| formula | symmetry | case | method | remark | result |
|---|---|---|---|---|---|
| MoNbTa2B4 | Amm2 | neutral H interstitial, 24-atom simulation cell, with respect to the elemental phases | PBEsol+SOC | - | E_form 0.7 eV |
| Ni3Rh2 | - | (001) thin film, ~13 Å slab cut parallel to {110} of the cubic parent structure, with Pt occupying the outermost Ni sites | r²SCAN | - | average DOS within approximately ±0.2 eV of the Fermi level 1.286 states/eV per atom; spin polarisation near the Fermi level -28.03 %; largest on-site spin moment 0.938 μB |
| HfZr3STe7 | P3m1 | Y substituting for Hf, 1 in 4 | r2SCAN+D3(BJ) | - | ΔE_sub -0.8 eV |
| Fe2ZnAl | I-4m2 | (100) surface, 7.2 Å film | HSE | doubtful: it includes the strain energy of another functional's geometry | surface energy σ 1.6 J/m² |